Calculated properties

Crystal	Symmetry	System	Method	Remark	Result	experiment
Zr$_{6}$BSb$_{2}$	No. 189	-	PET-OMat-S (machine-learned potential)	-	shear modulus (Hill average) 63.93 GPa; Young's modulus (Hill average) 161.8 GPa; elastic constant C11 199.6 GPa; elastic constant C12 71.74 GPa; elastic constant C13 82.79 GPa; elastic constant C33 162.8 GPa	-
LiLaPtSn	No. 216	-	ωB97X	-	computed widest gap near the Fermi level 4.046 eV; computed gap between filled and empty levels 4.046 eV	-
Sc$_{3}$CoIn$_{3}$Ge$_{2}$	No. 157	As at the Ge position (AsGe), 1 in 6	DFT (LDA)	doubtful: it includes the strain energy of another functional's geometry	substitution energy -0.19 eV	-
MgVO$_{3}$	No. 63	Ga at the Mg position (Ga$_{\mathrm{Mg}}$), 1 in 6	r2SCAN+D3(BJ)-ATM	-	substitution energy 3.67 eV	-
SiO$_{2}$	No. 12	S at the O position (SO) (site 2 of 8), 1 in 24	GW (G0W0 from r2SCAN)	-	computed widest gap near the Fermi level 7.928 eV; computed gap between filled and empty levels 7.928 eV	undoped SiO2 (amorphous, fused silica): band gap = 9.0 eV (298 K)
haradaite (SrVSi$_{2}$O$_{7}$)	-	S at the O position (S$_{\mathrm{O}}$) (site 4 of 4), 1 in 28	WC	doubtful: it includes the strain energy of another functional's geometry	substitution energy 3.95 eV	-
IrIn$_{3}$ (010) surface	No. 62	12.5 Å film	DFT (r2SCAN)	-	density of states within about 0.2 eV of the Fermi level 0.588 states/eV per atom	-
Ba3MgY3Se8	R-3m	neutral Ba vacancy, 30-atom cell, from the pure elements	DFT (r2SCAN)	-	formation energy 2.31 eV	-